Hf3Ni3Sb4 (I-43d) by r²SCAN+rVV10 => density 10.87 g/cm³, energy above competing phases 25 meV/atom, cohesive energy 5.23 eV/atom
YCoSn (Pnma) by r2SCAN => shear modulus 51 GPa, Young's modulus 126 GPa
CoTcAs2O6 (C2/c) by r²SCAN+U => largest atomic moment 2.54 μB, magnetisation 0.00 T, lead of parallel spins over the best other order -39 meV per magnetic atom
ScIn (P4/mmm) by r²SCAN+rVV10 => volume 22.0 Å³/atom
GdPtSn (P-62m), (20-21) surface by r2SCAN => surface energy 1.17 J/m2
CoSi31B16P16 (C2) by r2SCAN (remark: the magnetic order is undecided) => largest atomic moment 1.06 μB, magnetisation 0.01 T, lead of parallel spins over the best other order 0.0 meV per magnetic atom
chalcopyrite CuBSe2 (I-42d) by HSE06 => magnetic moment 0.00 μB/atom
Pd2BiPo(11-22) surface (P-6m2) by r²SCAN+rVV10 => work function 4.33 eV